Calculated properties

| Formula | Case | Theory | Remark | Reaction energy before product desorption, relative to the separated reactants [eV] | E(separated products) − E(separated reactants) [eV] |
|---|---|---|---|---|---|
| bare W(110) surface | reaction [C4H9S]* + AlCl3 → Cl* + [C4H9S]AlCl2* at a full inhibitor layer of butanethiol (bound by BuSH → C4H9S* + ½ H2; 6.1 per nm²), less one molecule per cell,, surface cell area 1.48 nm² | r2SCAN+rVV10 | not checked against measurements; other bonds change too; the reference layer relaxed to a lower form | -1.57 | 1.45 |